Calculated properties

Q: What does DFT-PBEsol give for antipolar o-HfO2 (Pbca) doped with 12.5 cat.% Y and with F on 6.25% of the anion sites (fully relaxed, single Hf28Y4O60F4 SQS) (remark: not checked against measurements)?
A: The shortest edge length of the pseudo-cubic unit cell is 5.045 Å, the b_pc (a_pc ≤ b_pc ≤ c_pc) is 5.102 Å and the longest cell edge in the pseudocubic setting is 5.245 Å.

Task: estimate the r²SCAN+rVV10 result for CoCp(CO)2 adsorbed on bare Cu(111) (molecular adsorption, coverage 1.14 nm⁻²).
Answer: closest bonding distance of adsorbate Co to surface Cu 2.69 Å, closest bonding distance of adsorbate C to surface Cu 2.00 Å, largest-magnitude change in Co-C bond length on adsorption (signed) 0.112 Å, largest-magnitude change in C-O bond length on adsorption (signed) 0.022 Å and largest change in C-C bond length on adsorption -0.018 Å

Task: estimate the HISS result for an O vacancy near the interface of a-HfO2 on ML WSe2 (6.3 Å from interface 2 in a-HfO2, coordinated by 3 Hf) (remark: one site in one model; one charge is only metastable; the defect moves or rebonds away from this site; not converged with the cell's size; a lower structure may be missing; the same calculation in HSE06 missed its lab check).
Answer: (+2/+1) charge transition level above the VBM of monolayer WSe2 4.20 eV

Task: estimate the harmonic transition-state theory on RPBE//rev-vdW-DF2 result for the reaction CH3CNHCH3* → CH3CNHCH2* + H* on Rh(111).
Answer: log10(k_f/s⁻¹) at 200 °C 3.4, log10(k_f/s⁻¹) at 300 °C 5.0, log10(k_f/s⁻¹) at 400 °C 6.2 and log₁₀(k_−1/s⁻¹), reverse step, per site with θ = 1 for each reacting adsorbate, T = 300 °C 5.9

Task: estimate the transition-state theory on HSE06-D3(BJ)//r²SCAN+rVV10 result for tricarbonyl(2,3-dimethylbutadiene)ruthenium adsorbed on a full inhibitor layer of butylphosphonic acid (bound by BuPO3H2 + OH* → PC4H10O3* + H2O; 3.4 per nm²) on non-crystalline SiO2 with 4.1 surface OH groups per square nanometer (supercell area 1.45 nm², p_gas = 10 Pa) (remark: not checked against measurements; one patch of a glass that a learned potential made; the slab has a lower form; with estimated vibrations).
Answer: log10(θ) at adsorption-desorption equilibrium for the intact molecule, 250 °C, reactions ignored -9.1

Q: What does DFT-HSE06 give for F in an interstitial position paired with F in an interstitial position in InGaZnO4 (indium gallium zinc oxide) [P2/m, no. 10] (Ga and Zn ordered in rows, charge -1, spin 1/2, about Cs symmetry, nucleus: Ga with 1 F at 1.89 Å and 5 O at 1.91 to 2.11 Å, 1.91 Å from the atom with the most spin, mean of 2 alike) (remark: this charge is never the stable one; the isotropic part lacks core polarization)?
A: The ⁶⁹Ga A-tensor eigenvalue of least magnitude is -70.1 MHz, the ⁶⁹Ga A-tensor eigenvalue of intermediate magnitude is -70.6 MHz and the gallium-69 hyperfine parameter along the principal axis of strongest coupling is -71.2 MHz.

Q: What does r²SCAN+rVV10//rev-vdW-DF2 give for the elementary step cyclo[C(CH3)CH2CH2CH2CHCH]* → cyclo[C(CH3)CH2CH2CHCHCH]* + H* on the Mo(110) surface (remark: the same calculation in rev-vdW-DF2 missed its lab check)?
A: The E_TS − E_IS, with the adsorbed reactant as initial state is 0.23 eV.

Task: estimate the PBEsol with a finer k-mesh on r²SCAN+rVV10 geometries result for tetragonal-phase (P4mm) KNbO3(001) with SrO-terminated SrVO3(001) top and bottom contacts shorted together (17 cation-containing layers, NbO2 facing the electrodes, cubic SrVO3 perovskite strained into registry with the film, atomically abrupt, monodomain) (remark: the same calculation in r2SCAN+rVV10 missed its lab check; sensitive to the k-mesh; carriers spilled into the film in r2SCAN+rVV10, so barriers and fields reflect a pinned band edge, not the interface; includes any change in the interface's bonding).
Answer: electron barrier with polarization pointing away from the electrode minus that with it pointing toward the electrode 0.22 eV

Task: estimate the DFT-r2SCAN result for an isolated 0.49 nm thick (100) slab of Ni2Si (nickel silicide) [Pnma, no. 62] (12 atomic planes thick, nickel outermost on each side, initially 0.63 Å from the nickel plane beneath, conduction along [010] at 300 K, decomposed by atomic-sphere weights).
Answer: fraction of the ballistic conductance carried by layer 1 from the top (Ni) 13.0 %, fraction of the ballistic conductance carried by layer 2 from the top (Ni) 9.6 %, fraction of the ballistic conductance carried by layer 3 from the top (Si) 1.9 %, fraction of the ballistic conductance carried by layer 4 from the top (Si) 1.7 %, fraction of the ballistic conductance carried by layer 5 from the top (Ni) 8.2 % and fraction of the ballistic conductance carried by layer 6 from the top (Ni) 15.6 %

Task: estimate the r²SCAN ΔSCF on HSE06 geometries result for an O atom (bonded to 2 Si at 1.63 to 1.65 Å with an angle of 147°; 1.6 Å from the defect's centre; 0.1 Å into the Si from the Si/SiO2 interface at the channel's upper face) at a Si dangling bond (backed by two Si and one O) (charge 0; spin moment 1 μB; 0.6 Å into the Si from the Si/SiO2 interface at the channel's upper face) in a stack of HfO2/SiO2 (Al-doped) on Si(001) (remark: atoms' shifts narrowly missed their lab check; one small model of the interface; the mean of any spin-split line; includes this model's interface dipole).
Answer: O 1s binding energy shift with respect to the average peak position within the amorphous SiO2 on top of the channel without the defect -1.17 eV

Q: What does DFT-r2SCAN give for silver at the coincidence-lattice interface of copper (111) with the aluminum-terminated (0001) face of α-phase Al2O3 (Cu replaced by a solute atom 3.6 Å from the interface, coverage one solute per 0.72 nm², 13 and 4 surface cells matched, relative rotation 13.9°, Al2O3 strained -4.2% and -4.2%) (remark: not checked against measurements; an idealized interface, with no sites tried inside the Al2O3; the cell's two interfaces act on each other across the thin layer)?
A: The dopant or impurity segregation energy, bulk Cu substitutional site as zero (negative if trapped) is -0.09 eV.

Task: estimate the rev-vdW-DF2 result for solid Cu2(C6H8)(hfac)2 (C6H8 has SMILES C=CC#CCC) (molecular crystal, space group Aea2, 4 formula units per primitive cell, an ordered model of a disordered crystal).
Answer: d_avg(Cu–O) 1.956 Å, d_avg(Cu–C) 1.979 Å, shortest intermolecular C···H distance 2.66 Å, shortest intermolecular O···H distance 2.40 Å, nearest H–H distance between neighbouring molecules 2.15 Å and nearest Cu–Cu distance between neighbouring molecules 3.33 Å

Q: What does DFT-HSE06 give for a vacancy paired with a substitutional N impurity in diamond (C) (charge -2, spin 1/2, about Cs symmetry, nucleus: C with 4 C at 1.51 to 1.56 Å, 1.51 Å from the atom with the most spin, mean of 2 alike)?
A: The smallest-magnitude principal value of the ¹³C hyperfine tensor is -5.72 MHz, the intermediate-magnitude principal value of the ¹³C hyperfine tensor is -10.7 MHz, the largest-magnitude principal value of the ¹³C hyperfine tensor is -11.0 MHz and the part of the ¹³C hyperfine constant a_iso due to core-electron spin polarization is 1.08 MHz.

Task: estimate the r²SCAN+rVV10 result for a C atom (bonded to H and 2 C; C-C 1.35 to 1.46 Å; the lower in binding energy of 2 such) of gaseous 1-methylcyclopentadiene (MeCpH) (free molecule).
Answer: internuclear distance of the carbon-hydrogen bond 1.08 Å

Task: estimate the B2GP-PLYP-D3(BJ)//ωB97X-D3(BJ) result for e + MnOCl2 → O + MnCl2+ + 2e (dissociative ionization, gas phase) (remark: not checked against measurements; spin-contaminated).
Answer: thermochemical threshold at 0 K 12.55 eV

Task: estimate the PBE0-D3(BJ)//ωB97X-D3(BJ) result for the gas-phase dissociation CF2=CFCH=CH2 → CH2CHCFCF + F (parent molecule: 1,1,2-trifluoro-1,3-butadiene) (remark: not checked against measurements).
Answer: D_0 5.41 eV